First-principles data

Crystal & Symmetry & System & Theory & Remark & Result \\
\hline
the gas-phase dissociative electron attachment e⁻ + GaHMeCl → GaHMe + Cl⁻ & - & - & PBE0-D3(BJ)//ωB97X-D3(BJ) & not checked against measurements & thermochemical threshold energy at 0 K 1.07 eV \\
Y substituting for Hf at a (011)-oriented head-to-tail 90° domain wall in ferroelectric orthorhombic HfO$_2$ (Pca21) & - & twin operation (a,c,b) swapping the b and c axes, q = -1, defect position (0, 0, 0) in the non-polar parent cell, wall area per defect 74 Å² & r2SCAN+rVV10 & - & shortest bond of Y (at its best place at the wall) 2.14 Å; Bader charge of Y (at its best place at the wall) 2.25 e; shortest bond of Y (in its preferred domain) 2.14 Å; Bader charge of Y (in its preferred domain) 2.24 e \\
RuF₃/Al-terminated RuAl(100) with an C precoverage of 7.4 nm⁻² & - & 1.07 nm² cell & rev-vdW-DF2 & the surface itself rearranges; the layer rearranges into a lower form than its reference; the layer has a lower arrangement that the search missed; the search may have missed a lower arrangement of the layer & shortest bond from adsorbate Ru to surface Al 2.43 Å; shortest bond from adsorbate F to surface Al 1.74 Å; longest Ru-F bond length within the adsorbate 2.36 Å \\
gaseous RuI3 & - & name: ruthenium triiodide & ωB97M-V//ωB97X-D3(BJ) & - & change in the anion's energy on relaxing from the neutral's geometry -0.67 eV \\
O vacancy with added N near the amorphous Al$_2$O$_3$/amorphous InGa$_3$Zn$_2$O$_8$ interface & - & 0.7 Å into the a-Al$_2$O$_3$ from interface 1 & HISS & one site in one model; a lower structure may be missing; includes a wider rearrangement of the stack; its depth differs with its charge; not checked against measurements & binding energy (positive if bound) relative to a free N atom (Fermi level at the VBM of amorphous InGa3Zn2O8) 2.28 eV \\
neutral Pd atom interacting with a neutral Ir atom in vacuum & - & pair energy minus the sum of the isolated-atom energies, lowest state found & scalar-relativistic ωB97M-V & not checked against measurements; lacks spin-orbit coupling, which matters here & interaction energy (1.1 Å apart) 156.4 eV; interaction energy (1.2 Å apart) 97.69 eV; interaction energy (1.3 Å apart) 61.34 eV; interaction energy (1.4 Å apart) 38.03 eV; interaction energy (1.5 Å apart) 23.19 eV; interaction energy (1.6 Å apart) 13.86 eV \\
SiH2(NEt2)2 adsorbed on bare anatase TiO2(101) & - & coverage 0.52 per nm², reacted: its Si on 1 O, rearranged, and in the adsorbate 1 Si-H bond opened and 1 N-H bond formed & r2SCAN+rVV10 & not checked against measurements; electrons probably enter the slab's conduction band, so it's sensitive to the cell and method; other products may be lower & reactive adsorption energy from the gas (negative if exothermic) -2.14 eV \\
a-In-Ga-O (In:Ga = 1:2) containing an O_i defect & - & site relaxing to a peroxide at q = 0, d(O–Ga) = 1.88, 2.12 Å on the first O and 2.00, 2.01 Å on the second, E$_F$ = E$_{CBM}$, μ_O = ½E(O$_2$) & DD-PBE0 & a learned potential made the glass; not checked against measurements, and a related check on crystals missed; a single hole may be bound too weakly; one site in one model; includes a lasting rearrangement of the glass & formation energy (charge -1) -0.87 eV \\
gallium(III) nitride & - & point defect Si$_{N}$, charge 0, spin 1/2, about C1 symmetry, nucleus: N with 4 Ga at 1.93 to 1.97 Å, 3.26 Å from the atom with the most spin & r2SCAN on HSE06 geometries & - & quadrupole coupling eQVzz/h of ¹⁴N 0.34 MHz; net spin on the atom (in its Voronoi cell) 0.074 electrons \\
amorphous form of InGaZnO$_4$ & - & O atom (bonded to 2 In, 1 Ga and 1 Zn at 1.90 to 2.25 Å), no defects, quench #2 & HSE06 on r2SCAN geometries & such values missed their lab check; a learned potential made the glass & quadrupole coupling C_Q of ¹⁷O -4.03 MHz \\
clean Cu(111) surface & - & Cl atom (bonded to Mo, and to 2 Cu of the surface) of intact adsorbed MoO2Cl2, coverage = 1.14/nm2 & RPBE ΔSCF on r2SCAN+rVV10 geometries & not checked against measurements; partly dissociated, with a bond stretched by over 18%; at best metastable, as a reacted form is lower & core-level Cl 2p3/2 binding-energy shift (relative to Cl bonded to Mo in gaseous MoO2Cl2, after adding the adsorbate-free surface's work function) -3.58 eV \\
t-ZrO$_2$ (space group P42/nmc) with 12.5% Ce placed in adjacent cation planes in turn, the planes perpendicular to b of the polar phase & - & Zr$_{28}$Ce$_4$O$_{64}$ supercell, cell shape and volume relaxed to zero stress & r2SCAN+rVV10 & - & volume per cation site 34.42 Å³ \\
Si–C bond cleavage in Si(OH)$_3$-C(SiH$_3$)$_3$ (SiC or SiCO cluster model) via acid hydrolysis with H$_3$O⁺ in water & - & 3 additional explicit H₂O, etchant at 1 mol L⁻¹, associative reaction path & PBE0-D3(BJ)/SMD//B3LYP-D4 & this method missed its lab check; probably too high, as the hydronium must stay beside the bond & Gibbs energy barrier at 25 °C (largest rise from the reactants or any minimum reached first) 169.0 kJ/mol; log10 of the Eyring rate per bond in s⁻¹ (25 °C, 1 mol/L of etchant) -16.8 \\
amorphous Al$_2$O$_3$ with 7.2 OH groups/nm² & - & Cl atom (in Cl2Si; bonded to Si; one of 2 alike) of reacted SiCl2 (turned into Cl2HOSi (with OH from the slab, on Al)), coverage = 0.90/nm2 & r2SCAN ΔSCF on r2SCAN+rVV10 geometries & not checked against measurements; one small patch, and a learned potential made the glass; the surface is metastable, as it has a lower form; other products may be lower & core-level Cl 2p3/2 binding-energy shift (relative to Cl bonded to Si in gaseous SiCl2) -1.90 eV; initial-state part of the Cl 2p3/2 shift (relative to Cl bonded to Si in gaseous SiCl2) -1.13 eV; final-state (screening) part of the Cl 2p3/2 shift (relative to Cl bonded to Si in gaseous SiCl2) -0.77 eV \\
amorphous HfO$_2$ with 6.7 OH/nm² & - & reaction O-H* + Hf(MeCp)2Me(OMe) → O-Hf(MeCp)2(OMe)* + CH4 (Hf(MeCp)2Me(OMe) = methoxo(methyl)bis(methylcyclopentadienyl)hafnium) at a full inhibitor layer of (dimethylamino)trimethylsilane (bound by SiMe3(NMe2) + H* → SiC3H9* + C2H7N; 2.5 per nm²), supercell area 1.19 nm², p$_{gas}$ = 10 Pa & transition-state theory on rev-vdW-DF2//r2SCAN+rVV10 & not checked against measurements; a spectator ligand has slipped on or left its metal; a surface atom is drawn up, over an unknown barrier; one patch of a glass that a learned potential made; with estimated vibrations & log10 of the net rate per site in s⁻¹, ignoring competing reactions (150 °C) -27.9; log10 of the net rate per site in s⁻¹, ignoring competing reactions (250 °C) -23.5; log10 of the net rate per site in s⁻¹, ignoring competing reactions (350 °C) -20.5 \\
reaction NbCp(CO)4(g) + Si2H6(g) → NbSi2(s) + 5/3 CH3CCH(g) + 4 CO(g) + 13/6 H2(g) & - & - & optB88-vdW//rev-vdW-DF2 & this method missed its lab check, putting depositions too far uphill & electronic reaction energy 4.27 eV; reaction free energy with each gas at 1 bar (200 °C) 0.13 eV; reaction free energy with each gas at 1 bar (300 °C) -0.67 eV; reaction free energy with each gas at 1 bar (400 °C) -1.46 eV \\
neutral O atom interacting with a neutral I atom in vacuum & - & pair energy minus the sum of the isolated-atom energies, lowest state found & scalar-relativistic CCSD(T) & not checked against measurements & interaction energy (1.8 Å apart) -2.325 eV \\
SiC (4H polytype, (0001) surface, one H bound to each top Si) & - & reaction Si-H* + Hf(NMe2)4 → Si-Hf(NMe2)3* + HNMe2 (Hf(NMe2)4 = tetrakis(dimethylamido)hafnium), supercell area 0.98 nm², p$_{gas}$ = 10 Pa & transition-state theory on r2SCAN+rVV10 & this method missed its lab check on sticking probabilities; from a constrained structure, not a true saddle; on the hexagonally stacked one of this polytype's two terraces; with estimated vibrations & log10 of the net rate per site in s⁻¹, ignoring competing reactions (150 °C) -10.4; log10 of the net rate per site in s⁻¹, ignoring competing reactions (250 °C) -9.5; log10 of the net rate per site in s⁻¹, ignoring competing reactions (350 °C) -8.8; log10 of the net rate per site in s⁻¹, ignoring competing reactions (450 °C) -8.3 \\
initially bare AlN(10-10), after adsorbing 2.2 Cl per nm² & - & 0.93 nm² cell & r2SCAN+rVV10 & - & mean Bader charge before the modification (surface N bonded to 1 Cl of the added atoms) -2.42 e; mean Bader charge after the modification (surface N bonded to 1 Cl of the added atoms) -1.60 e; mean length of the intact back bonds to Al before the modification (surface N bonded to 1 Cl of the added atoms) 1.804 Å; mean length of the intact back bonds to Al after the modification (surface N bonded to 1 Cl of the added atoms) 1.937 Å \\
reaction Ru(tmm)(CO)3* → Ru(CO)3* + tmm* on Ru(0001) precovered with 10.1 H per nm² & - & 1.59 nm² cell, tmm: trimethylenemethane & r2SCAN+rVV10//rev-vdW-DF2 & the same calculation in rev-vdW-DF2 missed its lab check on clean surfaces' barriers; the search may have missed a lower arrangement of the layer; DFT didn't follow the whole path; the clean surface's value is doubtful & energy of the transition state less that on the clean surface, both relative to the gas 0.79 eV \\
HF adsorbate on Si(111) with a complete Si–OH termination layer & - & non-dissociative adsorption, θ = 0.87 nm⁻² & HSE06-D3//r2SCAN+rVV10 & not checked against measurements; an idealized termination & adsorption energy (negative if bound) -0.73 eV \\
zirconium monosilicide & Cmcm & ideal stoichiometry & RPBE + transition-state theory with r2SCAN vibrations & the same calculation in r2SCAN missed its lab check on diffusion in compounds; a lower path may exist & Arrhenius activation energy at 300 °C of the net-transport (not tracer) diffusivity of whole formula units (along a) 5.58 eV; log10 of the net-transport (not tracer) diffusivity of whole formula units in cm²/s at 100 °C (along a) -74.4; log10 of the net-transport (not tracer) diffusivity of whole formula units in cm²/s at 300 °C (along a) -48.2; log10 of the net-transport (not tracer) diffusivity of whole formula units in cm²/s at 400 °C (along a) -40.9 \\
free-standing Hf$_{0.5}$Zr$_{0.5}$O$_2$ slab (parent phase: monoclinic P21/c, orientation: (111), cation layers: 5) & - & Hf planes alternating with Zr planes, each surface with 1 excess O bound as peroxo species per 49 Å² cell & r2SCAN+rVV10 & the same calculation in HSE06 missed its lab check; the k-mesh can miss a band edge & ionisation energy (from the bulk band edge, face with the higher vacuum level) 7.56 eV; ionisation energy (from the bulk band edge, face with the lower vacuum level) 7.47 eV \\
bare CoSi$_2$(111) slab whose topmost trilayer is Si–Co–Si & - & Mo atom (in F4Mo; bonded to 4 F, and to Co of the surface) of reacted MoF6 (split into F4Mo (on Co and Si) and 2 × F (on Si)), coverage = 0.91/nm2 & PBEsol ΔSCF on r2SCAN+rVV10 geometries & its lab check passed, but had no case like this; its calibration, in a metal, may not carry over; other products may be lower; less sure for a transition metal in a compound & core-level Mo 3d5/2 binding energy (from the Fermi level, calibrated to one measured line) 229.83 eV \\
ZrIn$_2$ & I4$_1$/amd & after r2SCAN structural relaxation & PBEsol + Boltzmann transport with a constant mean free path & not checked against measurements & transverse orbital magnetoresistance Δρ/ρ (averaged over three axes, with field times mean free path at 100 T nm) 3.7 %; transverse orbital magnetoresistance Δρ/ρ (averaged over three axes, with field times mean free path at 1000 T nm) 70 %; longitudinal orbital magnetoresistance Δρ/ρ (averaged over three axes, with field times mean free path at 100 T nm) 1.5 %; longitudinal orbital magnetoresistance Δρ/ρ (averaged over three axes, with field times mean free path at 1000 T nm) 28 % \\
ZrCoP & Pnma & at the r2SCAN equilibrium geometry, lattice constants ordered b < a < c & HSE06 + Boltzmann transport with a constant mean free path & the same calculation in r2SCAN missed its lab check; its Fermi surface is small, so slight doping could change this greatly & ordinary weak-field Hall coefficient at 295 K (negative if electron-like) (field along a) -227 ×10⁻¹⁰ m³/C; ordinary weak-field Hall coefficient at 295 K (negative if electron-like) (field along b) 30.0 ×10⁻¹⁰ m³/C; ordinary weak-field Hall coefficient at 295 K (negative if electron-like) (field along c) 132 ×10⁻¹⁰ m³/C; ordinary weak-field Hall coefficient at 295 K (negative if electron-like) (averaged over directions) -21.8 ×10⁻¹⁰ m³/C \\
neutral Si atom interacting with a neutral Xe atom in vacuum & - & for the lowest-energy unrestricted determinant found & scalar-relativistic r2SCAN & - & net number of unpaired spins (0.25 Å apart) 2; net number of unpaired spins (0.3 Å apart) 2; net number of unpaired spins (0.35 Å apart) 2; net number of unpaired spins (0.4 Å apart) 2; net number of unpaired spins (0.45 Å apart) 2; net number of unpaired spins (0.5 Å apart) 4 \\
a-InGaZnO (In:Ga:Zn = 5:1:6) & - & O atom (bonded to 1 In and 3 Zn; 3.95 Å from the defect) at interstitial H (charge +1; as a hydroxyl; nearest metals Zn at 2.2 Å, Zn at 2.5 Å, In at 2.6 Å, In at 2.7 Å and Ga at 2.9 Å) & DFT-r2SCAN & not checked against measurements; a learned potential made the glass; without the cell's charged background, about 0.2 eV higher per unit of positive charge; with the core hole its sign may differ & initial-state O 1s binding-energy shift (relative to its element's mean in the defect-free film) -0.12 eV; initial-state O 1s binding-energy shift (relative to the same atom without the defect) 0.23 eV \\
intermediate in the aqueous cleavage of the Sn-O bond of Sn(OH)3-OSi(OH)3 (a cluster model of a silicate of Sn) by HF & - & 3 further explicit waters, etchant at 1 mol/L, a path on which the metal first binds the new group; at this point: with the bond whole and a new group other than water on the metal & B3LYP-D4/C-PCM & - & Sn-O distance (bond to the leaving group) 2.280 Å; Sn-F distance (new bond) 2.009 Å; angle between the new bond and the bond to the leaving group 86 degrees \\
H transfer from adsorbed NH$_3$ to adsorbed acac, giving Hacac* + NH$_2$*, on Rh(111) & - & Hacac: acetylacetone (enol), acac: acetylacetonate & rev-vdW-DF2 & this method missed its lab check & activation barrier from the separately adsorbed reactants 0.91 eV \\
the gas-phase dissociative ionization e⁻ + Ti(NH2)(NMe2)2 → Ti(NH2)(NMe2)⁺ + NMe2 + 2 e⁻ & - & - & B2GP-PLYP-D3(BJ)//ωB97X-D3(BJ) & not checked against measurements & thermochemical threshold energy at 0 K 9.62 eV \\
reaction Rh(O)H(g) + e⁻ → RhH(g) + O⁻(g) & - & - & r2SCAN-D4//ωB97X-D3(BJ) & not checked against measurements & thermochemical threshold energy at 0 K 2.67 eV \\